crystal; functional; remark; defect segregation energy, E_seg, from the NiAl bulk to the boundary (negative for attraction) [eV]
diffusion of the pair of substitutional Mg and a vacancy on Ni sites along the Σ3 (112)[1-10] symmetric tilt grain boundary in CsCl-type NiAl; r²SCAN; "not checked against measurements; may depend on the cell's width"; -0.60